Crystal & Case & Theory & Result \\
\hline
S$_{2}$V & two-dimensional crystal, bilayer, one layer rotated by 180°, S directly above S & r²SCAN & DOS within ~0.2 eV of E$_{F}$ 0.677 states/eV per atom \\
Br$_{2}$Fe & two-dimensional crystal, parallel-stacked bilayer with Br directly above non-interfacial Br & LDA & DOS within ~0.2 eV of E$_{F}$ 1.254 states/eV per atom; spin polarization near E$_{F}$ -100 %; maximum local spin moment 3.330 Bohr magnetons \\
HfSeTe & sheet, two layers, parallel, Te over Te & PBE & DOS within ~0.2 eV of E$_{F}$ 0.215 states/eV per atom \\
Se$_{2}$Ta & two-dimensional crystal, bilayer, one layer rotated by 180°, Se directly above Se & PBE+D3(BJ) & DOS within ~0.2 eV of E$_{F}$ 0.804 states/eV per atom; binding energy per unit area between the two layers 0.384 J/m2 \\
TaS2 & sheet, two layers, turned 180°, S over a hollow & LDA & DOS within ~0.2 eV of E$_{F}$ 0.747 states/eV per atom \\
NbS$_{2}$ & two-dimensional crystal, bilayer, 0° twist, S atop S & r²SCAN & DOS within ~0.2 eV of E$_{F}$ 0.618 states/eV per atom \\
Se$_{2}$Ti & two-dimensional crystal, parallel-stacked bilayer with Se directly above non-interfacial Se & LDA & DOS within ~0.2 eV of E$_{F}$ 0.293 states/eV per atom \\
NbOS & two-dimensional crystal, 180°-twisted bilayer, O-on-Nb stacking & LDA & DOS within ~0.2 eV of E$_{F}$ 1.175 states/eV per atom \\